Computed values

formula; space group; case; method; remark; result
Ru; P6_3/mmc; random distribution of As on the Ru sublattice, concentration of 12.0 per 100 host sites; GGA-PBEsol; -; "root mean square deviation (RMSD) of atomic positions from the lattice sites 0.11 Å; largest principal strain against the equal-volume perfect lattice in any cell, good to 2 points 0.6 %"
hydroxylated α-Al2O3(0001), with 15.3 bridging OH per nm²; -; reaction O-H* + Ti(OMe)4 → O-Ti(OMe)3* + MeOH (first ligand exchange), 1.37 nm² cell; HSE06-D3(BJ)//r²SCAN+rVV10; "r2SCAN+rVV10 missed its lab check on barriers; a higher saddle may lie on the way"; "ΔE‡ relative to the adsorbed reactants 0.68 eV; ΔETS (vs. separated reactants) -0.77 eV; backward activation energy from the adsorbed product complex 0.92 eV; effective barrier with desorption included (largest climb from any state to a later one along the reaction path) 0.76 eV"
gas-phase abstraction from Ta(CH3O)5 by atomic oxygen to form Ta(CH3O)4(HCHO) and OH; -; -; ωB97X-D3(BJ); -; "R_C–H (reacting bond in reactant 1) 1.10 Å; Mayer's bond order for the reacting carbon-hydrogen bond in the first-listed reactant 0.96; Ta Hirshfeld charge (first reactant) 0.87 e; Hirshfeld atomic charge of the carbon at the reaction centre in the first reactant -0.03 e"
amorphous Si44O66 (SiOₓ, x = 1.5); -; reaction Si-O + H2 → Si-H + H-O of one molecule with one Si-O bond, single site selected for low ETS, d(Si–O) = 1.66 Å, θ(Si–O–Si) = 147°, attacked Si bonded to 2 O + 2 Si, leaving O to 2 Si; transition-state theory on r²SCAN+rVV10; "not checked against measurements; the glass is a bond-switching model; no tunnelling or back reaction"; log10 prefactor (s⁻¹, incl. ZPE term, 900 °C) 10.1
an N dangling bond (backed by three Ga) near the interface of Si3N4 on GaN(1-100); -; 0.8 Å into the GaN from interface 1; HISS; "one site in one model; shallow levels aren't counted; the carrier is trapped on other atoms nearby"; "thermodynamically stable charge state for EF at the GaN valence band maximum 1 e; equilibrium charge state with EF at the conduction band edge of GaN -1 e"
a shorted capacitor of polar (Pca21) Hf0.5Zr0.5O2 (001) between W(110) electrodes; -; 8 cation planes thick, ordered alloy, bcc W strained to fit the film, single domain, polarization counted from cubic fluorite, with Sn in place of all the outermost cations at its top interface; PBEsol with a finer k-mesh on r²SCAN+rVV10 geometries; "not checked against measurements; an interface reacted"; excess energy of the P↑ state over the P↓ state -0.68 J m⁻²
gaseous GeH3PH2; -; -; ωB97X-D3(BJ); -; dipole moment 0.74 D
N(CH3)3 on the Al/Cu-terminated η2-CuAl(001) surface, with a the longest and b the shortest cell axis; -; -; r²SCAN+rVV10//rev-vdW-DF2; the same calculation in rev-vdW-DF2 missed its lab check; "ΔE_ads (negative for stable adsorption) -1.38 eV; ΔEf (vs. CH4(g), NH3(g), H2(g)) 1.58 eV"
abstraction Al(CH3CH(CH3)O)(CH3)2 + O → Al(CH3C(CH3)O)(CH3)2 + OH in the gas phase; -; -; transition-state theory with Eckart tunneling on ωB97M-V//ωB97X-D3(BJ); "in ωB97M-V at 300 °C it's limited by collisions, so only an upper bound; overstated, as the saddle lies below the reactants; the pair may be trapped as a complex"; "high-pressure-limit log₁₀(reaction efficiency per collision) at 100 °C 0.0; high-pressure-limit log₁₀(reaction efficiency per collision) at 200 °C 0.0; high-pressure-limit log₁₀(reaction efficiency per collision) at 300 °C 0.0; high-pressure-limit log₁₀(reaction efficiency per collision) at 400 °C 0.0"
amorphous In-Zn oxide (In:Zn = 1:3); -; "O atom (bonded to 4 Zn; 3.49 Å from the defect) at interstitial H (charge -1; as a hydroxyl; nearest metals Zn at 2.5 Å, Zn at 2.6 Å, Zn at 2.7 Å, Zn at 2.7 Å and In at 2.9 Å)"; LAK on r²SCAN geometries; "such values missed their lab check; a learned potential made the glass; it may ionize in a larger cell; metals trap two of the electrons, and in HSE06 such forms are almost never as stable as charge +1; includes a lasting rearrangement of the glass"; ¹⁷O C_Q 1.68 MHz
aqueous hydrolysis of the silicon model compound Si(SiH3)(OH)2-SiH3 at the Si-Si bond; -; associative mechanism, in pure water, 6 extra water molecules treated explicitly; ωB97M-V/C-PCM//B3LYP-D4; this method missed its lab check; "Gibbs free energy of association of the separated reactants into the reactant complex at 25 °C 8.2 kJ mol⁻¹; relative Gibbs energy of intermediate 1 (adduct, 25 °C, separated reactants = 0) 86.6 kJ mol⁻¹; Gibbs free energy of TS2 (Si–Si bond cleavage) relative to the separated reactants at 25 °C 85.1 kJ mol⁻¹; G(INT2) − G(separated reactants) at 25 °C (bond broken, new group on the center) 68.3 kJ mol⁻¹; Gibbs free energy change at 25 °C from the isolated reactants to the third transition state (transfer of hydrogen) 70.4 kJ mol⁻¹; G(product complex) − G(separated reactants) at 25 °C -104.7 kJ mol⁻¹"
a-InGaO (In:Ga = 1:5); -; O atom (bonded to 1 In and 2 Ga at 1.84 to 2.19 Å), quenched, defect-free, sample ID 5; r²SCAN with semicore states; "such values missed their lab check; a learned potential made the glass; the sign means little, as η is near 1"; ¹⁷O C_Q -5.67 MHz
rutile SnO2; -; Ta-vacancy pair (Ta(Sn)–Va(Sn)), charge -2, spin 1/2, about C1 symmetry, nucleus: Sn with 6 O at 2.02 to 2.08 Å, 2.07 Å from the atom with the most spin; r²SCAN on HSE06 geometries; -; ∫(ρ↑ − ρ↓) dV over the atom's Voronoi cell -0.007 electrons
Al; Fm-3m; interstitial P (P(i)), P_P2 = 1 bar, solid solution only, compounds not considered; RPBE on rescaled r²SCAN geometries; not checked against measurements; "log₁₀ solubility of P (P/host atomic ratio) at 100 °C -25.7; log₁₀ solubility of P (P/host atomic ratio) at 400 °C -15.9; log₁₀ solubility of P (P/host atomic ratio) at 800 °C -11.3"
third transition state in the aqueous cleavage of the Ge-O bond of Ge(OH)3-OSiH3 (a cluster model of SiGe's oxide) by HF; -; "2 further explicit waters, etchant at 1 mol/L, associative path; at this point: Ge-O breaks"; B3LYP-D4/C-PCM; -; "Ge-O bond distance (bond to the leaving group) 2.611 Å; imaginary-mode frequency νi (magnitude) 77 cm^-1"
amorphous phase of In-Ga-Zn-O with 1:1:4 cation stoichiometry; -; "In atom (bonded to 5 O; to 6 O without the defect; 3.41 Å from the defect) at interstitial H (charge -1; as a hydroxyl; nearest metals Zn at 2.4 Å, Ga at 2.6 Å, Zn at 2.6 Å, Ga at 2.7 Å and Zn at 2.8 Å)"; r²SCAN; "not checked against measurements; a learned potential made the glass; the structure isn't a minimum in HSE06; it may ionize in a larger cell; metals trap two of the electrons, and in HSE06 such forms are almost never as stable as charge +1; includes a lasting rearrangement of the glass; without the cell's charged background, about 0.2 eV higher per unit of positive charge; with the core hole its sign may differ"; "In 1s binding energy shift without final-state effects, relative to the In average in the defect-free film 0.25 eV; In 1s binding energy shift in the initial-state approximation, relative to the same atom without the defect -0.11 eV"
TaC/Ga0.67Sc0.33N/TaC stack in short circuit ((0001)-oriented wurtzite film, C-terminated (111) electrodes); -; idealized single-domain stack with sharp interfaces, film of 8 cation planes with minority cations ordered in zigzag chains, its in-plane lattice imposed on TaC (NaCl prototype); LDA on r²SCAN+rVV10 geometries; "the same calculation in r2SCAN+rVV10 missed its lab check; includes any change in the interface's bonding"; ferroelectric modulation of the electron barrier height (polarisation away from minus towards the electrode) -0.27 eV
cubic Y2O3; Ia-3; Ge on Y's site next to Si on Y's site, charge -2, C1 symmetry, local vibrational mode: the 2nd highest of 3, mainly a stretch of O-Si; r²SCAN; -; "normalized kinetic energy distribution (KED) weight in the mode for a neighboring O atom 1.69 Å away from the defect's Si 0.51; kinetic energy distribution (KED) fraction for the Si atom in the defect 0.37; normalized kinetic energy distribution (KED) weight in the mode for a neighboring O atom 1.70 Å away from the defect's Si 0.05; tilt of the defect Si atom's oscillation direction away from ⟨110⟩ 17 degrees"
the reaction Ni(PF3)4* → Ni(PF3)3* + PF3* on Ni/Si-terminated NiSi(111) precovered with 1.9 PF3 per nm²; -; 1.54 nm² cell; harmonic transition-state theory on rev-vdW-DF2; "this method missed its lab check on clean surfaces' barriers; may be too fast, as any rise to the separated fragments isn't counted"; "log10 k_fwd (s⁻¹) at 200 °C 0.6; log10 k_fwd (s⁻¹) at 300 °C 2.5; log10 k_fwd (s⁻¹) at 400 °C 3.8; log10 of the reactive uptake coefficient at 300 °C, excluding site blocking by the layer -9.2"
Ta72Si18C10 in amorphous form; -; rapidly cooled from the liquid state; GGA-PBEsol; a learned potential made the glass; "characteristic distance from C to its nearest C neighbour 3.34 Å; characteristic distance from C to its nearest Si neighbour 3.28 Å; characteristic distance from C to its nearest Ta neighbour 2.11 Å; characteristic distance from Si to its nearest Si neighbour 2.92 Å; characteristic distance from Si to its nearest Ta neighbour 2.54 Å; characteristic distance from Ta to its nearest Ta neighbour 2.76 Å"
clean AlN(0001)-2×2 with Al adatoms; -; "reaction Si2H6(g) → SiH3* + SiH3* (dissociative adsorption; SiH3 goes to the Al adatom and SiH3 to the Al rest atom) at an adatom and the nearest rest atom (bare Al and bare Al), 1.00 nm² cell"; transition-state theory on RPBE//r²SCAN+rVV10; "r2SCAN+rVV10 missed its lab check on barriers; one fragment hasn't reached its own site; the saddle may be that of another motion"; "log10 reaction rate (s⁻¹ per free site, from the gas, 1 Torr, 1100 °C) 1.3; log10 reaction rate (s⁻¹ per free site, from the gas, 1 Torr, 1350 °C) 1.4; log10 reaction rate (s⁻¹ per free site, from the gas, 1 Torr, 1600 °C) 1.5"
Si-site vacancy close to the SiO2/4H-SiC interface, model 3 with SiO2 on both polar faces; -; SiO2 on Si-face 4H-SiC(0001), interface 1, 3.2 Å deep in the 4H-SiC, site with 4 C neighbours; HSE; "one site in one model; the defect moves or rebonds away from this site; a broken-symmetry spin state; this method missed its lab check"; "Fermi level above the 4H-SiC VBM at which charge states +1 and 0 have equal formation energy 1.79 eV; (+1/0) level below EC of 4H-SiC 1.34 eV; (+1/0) charge transition level above the VBM of amorphous SiO2 4.27 eV; CTL (+1/0) depth below the a-SiO2 CBM 3.20 eV; Fermi level above the 4H-SiC VBM at which charge states 0 and -1 have equal formation energy 1.85 eV; (0/-1) level below EC of 4H-SiC 1.29 eV"
gas-phase ligand exchange between Hf(N(CH3)2)4 and SiH(CH3)3 yielding HfH(N(CH3)2)3 and Si(CH3)3(N(CH3)2); -; -; ωB97M-V//ωB97X-D3(BJ); not checked against measurements; "H(products) − H(reactants) at 298 K 33.8 kJ mol⁻¹; ΔG_rxn (100 °C, 1 bar) 32.6 kJ mol⁻¹; ΔG_rxn (200 °C, 1 bar) 31.4 kJ mol⁻¹; ΔG_rxn (300 °C, 1 bar) 30.0 kJ mol⁻¹; ΔG_rxn (400 °C, 1 bar) 28.5 kJ mol⁻¹"
the reaction SiCl4* → SiCl3* + Cl* on Si-terminated CoSi2(111) precovered with 1.3 iPr-amd per nm²; -; 1.49 nm² cell, iPr-amd: N,N'-diisopropylacetamidinate; harmonic transition-state theory on RPBE//rev-vdW-DF2; "the saddle is mainly another motion than the bond's breaking; may be too fast, as any rise to the separated fragments isn't counted; the reactant is unbound in this method, so this means little"; "log10 k_fwd (s⁻¹) at 200 °C -10.9; log10 k_fwd (s⁻¹) at 300 °C -6.9; log10 k_fwd (s⁻¹) at 400 °C -4.0"